Computed values

compound & symmetry & method & sizes of spin moments (with spin-orbit coupling, W) [μB] & sizes of spin moments (with spin-orbit coupling, Fe) [μB] & net spin moment (with spin-orbit coupling) [μB per formula unit] \\
\hline
PdFe₄W & No. 216 & r²SCAN & 1.06 & 2.51 & 8.51 \\